Calculated properties

According to DFT (LDA), monoclinic CrPTe3 (space group C2/m, #12) (remark: doubtful: it includes the strain energy of another functional's geometry) has a formation energy from the elements of 0.05 eV atom⁻¹.
At the LAK level, monoclinic Cr5Te8 (remark: doubtful: it includes the strain energy of another functional's geometry) shows a formation energy from the elements of -0.33 eV atom⁻¹.
According to MACE-MPA-0 (machine-learned potential), LiAgSi2 (space group P-6m2) has a formation energy from the elements of 0.70 eV atom⁻¹.
According to AM05, monoclinic CuNiO2 (space group C2/c, #15) (remark: doubtful: it includes the strain energy of another functional's geometry) has a formation energy from the elements of -0.66 eV atom⁻¹.
At the DFT-HSE06 level, orthorhombic TaPt6Pb (space group Cmmm, #65) (Cmmm order) (remark: doubtful: it includes the strain energy of another functional's geometry) shows a formation energy from the elements of -0.49 eV atom⁻¹.
At the r2SCAN+rVV10 level, monoclinic Co6Al5Ga3 (space group Pm, #6) (Pm order with 75% unlike pairs) (remark: doubtful: it includes the strain energy of another functional's geometry) shows a formation energy from the elements of -0.33 eV atom⁻¹.
At the DFT (LDA) level, tetragonal Ca2AgPd3Al4 (space group P-4m2, #115) (remark: doubtful: it includes the strain energy of another functional's geometry) shows a formation energy from the elements of -0.66 eV atom⁻¹.
At the vdW-DF-C09 level, trigonal In5AlP5Bi (space group P3m1, #156) (remark: doubtful: it includes the strain energy of another functional's geometry) shows a formation energy from the elements of -0.13 eV atom⁻¹.